{"compound": "La2Pd3Cu intermetallic", "space_group": "Pmm2, No. 25", "method": "r2SCAN meta-GGA", "unscreened Drude plasma frequency ħω_p [eV]": 3.51, "lowest bare plasma energy over all polarisations [eV]": 3.18, "lowest-energy plasmon [eV]": 9.61, "solar absorptance αs (opaque) [%]": 47, "fraction of daylight transmitted by a 10-nm-thick film [%]": 25, "spectral extent of optical hyperbolicity [eV]": 0.00}
{"compound": "CaPdIn intermetallic", "space_group": "P-62m, No. 189", "method": "r2SCAN meta-GGA", "unscreened Drude plasma frequency ħω_p [eV]": 4.54, "lowest bare plasma energy over all polarisations [eV]": 4.48, "lowest-energy plasmon [eV]": 10.75, "plasmonic figure of merit −ε′/ε″ at 633 nm": 1.1, "solar absorptance αs (opaque) [%]": 33, "fraction of daylight transmitted by a 10-nm-thick film [%]": 43}
{"compound": "MgRh3 intermetallic", "space_group": "Imm2, No. 44", "method": "r2SCAN meta-GGA", "unscreened Drude plasma frequency ħω_p [eV]": 5.57, "lowest bare plasma energy over all polarisations [eV]": 3.72, "lowest-energy plasmon [eV]": 8.65, "plasmonic figure of merit −ε′/ε″ at 633 nm": 0.46, "solar absorptance αs (opaque) [%]": 27, "fraction of daylight transmitted by a 10-nm-thick film [%]": 13}
{"compound": "strontium carbide SrC6", "space_group": "P6_3/mmc, No. 194", "method": "r2SCAN meta-GGA", "unscreened Drude plasma frequency ħω_p [eV]": 5.81, "lowest bare plasma energy over all polarisations [eV]": 3.25, "lowest-energy plasmon [eV]": 3.88, "extent of the optically clear region above the plasmon energy [eV]": 0.00, "plasmonic figure of merit −ε′/ε″ at 633 nm": 5.5, "solar absorptance αs (opaque) [%]": 28}
{"compound": "BaPtAuAl5 intermetallic", "space_group": "Imm2, No. 44", "method": "r2SCAN meta-GGA", "unscreened Drude plasma frequency ħω_p [eV]": 4.88, "lowest bare plasma energy over all polarisations [eV]": 4.29, "lowest-energy plasmon [eV]": 13.06, "solar absorptance αs (opaque) [%]": 42, "fraction of daylight transmitted by a 10-nm-thick film [%]": 22, "spectral extent of optical hyperbolicity [eV]": 0.00}
{"compound": "barium platinum gallium germanide BaPt2GaGe", "space_group": "I4mm, No. 107", "method": "r2SCAN meta-GGA", "unscreened Drude plasma frequency ħω_p [eV]": 5.07, "lowest bare plasma energy over all polarisations [eV]": 4.11, "lowest-energy plasmon [eV]": 11.90, "plasmonic figure of merit −ε′/ε″ at 633 nm": 0.99, "solar absorptance αs (opaque) [%]": 41, "fraction of daylight transmitted by a 10-nm-thick film [%]": 46}
{"compound": "scandium tungsten antimonide Sc6WSb2", "space_group": "P-62m, No. 189", "method": "r2SCAN meta-GGA", "unscreened Drude plasma frequency ħω_p [eV]": 1.19, "lowest bare plasma energy over all polarisations [eV]": 1.01, "lowest-energy plasmon [eV]": 14.70, "plasmonic figure of merit −ε′/ε″ at 633 nm": 0.19, "solar absorptance αs (opaque) [%]": 49, "fraction of daylight transmitted by a 10-nm-thick film [%]": 31}
{"compound": "NiTeSe", "space_group": "P3m1, No. 156", "method": "r2SCAN+rVV10", "unscreened Drude plasma frequency ħω_p [eV]": 4.55, "lowest bare plasma energy over all polarisations [eV]": 4.43, "lowest-energy plasmon [eV]": 19.47, "plasmonic figure of merit −ε′/ε″ at 633 nm": 0.43, "solar absorptance αs (opaque) [%]": 35, "fraction of daylight transmitted by a 10-nm-thick film [%]": 22}
{"compound": "ZnAl5 intermetallic", "space_group": "Cm, No. 8", "method": "r2SCAN meta-GGA", "unscreened Drude plasma frequency ħω_p [eV]": 11.33, "lowest bare plasma energy over all polarisations [eV]": 10.90, "lowest-energy plasmon [eV]": 15.63, "plasmonic figure of merit −ε′/ε″ at 633 nm": 3.5, "solar absorptance αs (opaque) [%]": 7, "fraction of daylight transmitted by a 10-nm-thick film [%]": 8}
{"compound": "LaZn3Ga3 intermetallic", "space_group": "P2_1/m, No. 11", "method": "r2SCAN meta-GGA", "unscreened Drude plasma frequency ħω_p [eV]": 3.93, "lowest bare plasma energy over all polarisations [eV]": 3.15, "lowest-energy plasmon [eV]": 12.97, "plasmonic figure of merit −ε′/ε″ at 633 nm": 0.12, "solar absorptance αs (opaque) [%]": 35, "fraction of daylight transmitted by a 10-nm-thick film [%]": 14}
{"compound": "CaMg7Ni5", "space_group": "Imm2", "method": "r2SCAN meta-GGA", "unscreened Drude plasma frequency ħω_p [eV]": 3.92, "lowest bare plasma energy over all polarisations [eV]": 3.16, "lowest-energy plasmon [eV]": 11.96, "plasmonic figure of merit −ε′/ε″ at 633 nm": 0.47, "solar absorptance αs (opaque) [%]": 34, "fraction of daylight transmitted by a 10-nm-thick film [%]": 29}
{"compound": "indium gallium germanide In3Ga4Ge2", "space_group": "P-62m, No. 189", "method": "r2SCAN meta-GGA", "unscreened Drude plasma frequency ħω_p [eV]": 6.47, "lowest bare plasma energy over all polarisations [eV]": 6.22, "lowest-energy plasmon [eV]": 13.07, "plasmonic figure of merit −ε′/ε″ at 633 nm": 1.1, "solar absorptance αs (opaque) [%]": 18, "fraction of daylight transmitted by a 10-nm-thick film [%]": 8}
{"compound": "Ag3Zn", "space_group": "P4/mmm", "method": "r2SCAN meta-GGA", "unscreened Drude plasma frequency ħω_p [eV]": 8.89, "plasmonic figure of merit −ε′/ε″ at 633 nm": 6.5, "solar absorptance αs (opaque) [%]": 11, "fraction of daylight transmitted by a 10-nm-thick film [%]": 49, "spectral extent of optical hyperbolicity [eV]": 0.00, "average imaginary part of the interband relative permittivity (800–2500 nm)": 15}
{"compound": "lanthanum zinc silicide La6ZnSi2", "space_group": "Immm, No. 71", "method": "r2SCAN meta-GGA", "unscreened Drude plasma frequency ħω_p [eV]": 1.57, "lowest bare plasma energy over all polarisations [eV]": 1.17, "lowest-energy plasmon [eV]": 12.19, "plasmonic figure of merit −ε′/ε″ at 633 nm": 0.16, "solar absorptance αs (opaque) [%]": 40, "fraction of daylight transmitted by a 10-nm-thick film [%]": 23}
{"compound": "Sr5Ir2Ga5 intermetallic", "space_group": "C2/m, No. 12", "method": "r2SCAN meta-GGA", "unscreened Drude plasma frequency ħω_p [eV]": 2.83, "lowest bare plasma energy over all polarisations [eV]": 1.81, "lowest-energy plasmon [eV]": 11.24, "plasmonic figure of merit −ε′/ε″ at 633 nm": 0.48, "solar absorptance αs (opaque) [%]": 40, "fraction of daylight transmitted by a 10-nm-thick film [%]": 42}
{"compound": "Mg3AgIn2", "space_group": "P4/mmm", "method": "r2SCAN meta-GGA", "unscreened Drude plasma frequency ħω_p [eV]": 8.24, "lowest bare plasma energy over all polarisations [eV]": 7.79, "lowest-energy plasmon [eV]": 10.87, "plasmonic figure of merit −ε′/ε″ at 633 nm": 1.7, "solar absorptance αs (opaque) [%]": 14, "fraction of daylight transmitted by a 10-nm-thick film [%]": 20}